Within r2SCAN+rVV10, the tin molybdenum nitride SnMoN2 [P21/m] is found to have a density of 7.68 g/cm³, an energy above competing phases of 230 meV/atom, a cohesive energy of 4.91 eV/atom and a states at Fermi level of 0.31 per eV per atom.

Within r2SCAN, the technetium silicide TcSi2 [I4/mmm] is found to have a density of 6.61 g/cm³, an energy above competing phases of 168 meV/atom, a cohesive energy of 5.55 eV/atom and a states at Fermi level of 0.47 per eV per atom.

the bismuth iron palladium oxide Bi2FePdO6 [P-1] was studied in r2SCAN+U+rVV10, where its density equals 9.03 g/cm³ and its energy above competing phases equals 63 meV/atom.

Within r2SCAN+U, SrTiAsF [P4/nmm] is found to have a density of 4.71 g/cm³ and a states at Fermi level of 0.014 per eV per atom.

Rh2SbTe6 [R-3] (no spin) was studied in r2SCAN+rVV10, where its density equals 7.69 g/cm³, its cohesive energy equals 3.62 eV/atom and its states at Fermi level equals 0.28 per eV per atom.

Within r2SCAN+rVV10, IrAsS3 [Cc] is found to have a density of 6.05 g/cm³, an energy above competing phases of 137 meV/atom and a cohesive energy of 4.27 eV/atom.

HfTaW2 [R3m] was studied in r2SCAN, where its density equals 16.47 g/cm³, its energy above competing phases equals 8 meV/atom, its cohesive energy equals 7.68 eV/atom and its states at Fermi level equals 0.34 per eV per atom.

NdAlBi2 [P-1] was studied in r2SCAN+rVV10, where its density equals 8.92 g/cm³, its energy above competing phases equals 54 meV/atom and its states at Fermi level equals 0.37 per eV per atom.

Within r2SCAN+U+rVV10, the lead titanium oxide Pb3TiO4 [Pmc21] is found to have a density of 9.15 g/cm³, an energy above competing phases of 108 meV/atom and a states at Fermi level of 0.02 per eV per atom.

Within r2SCAN+rVV10, Sb4Se5S [P-1] is found to have a density of 5.35 g/cm³, an energy above competing phases of 34 meV/atom and a cohesive energy of 3.04 eV/atom.

Within r2SCAN+rVV10, Be4SnS4 [P3m1] is found to have a density of 3.29 g/cm³, an energy above competing phases of 35 meV/atom, a cohesive energy of 4.54 eV/atom and a states at Fermi level of 0.05 per eV per atom.

CuIn2GeO6 [C2/c] was studied in r2SCAN+rVV10, where its density equals 6.26 g/cm³, its energy above competing phases equals 28 meV/atom and its cohesive energy equals 4.72 eV/atom.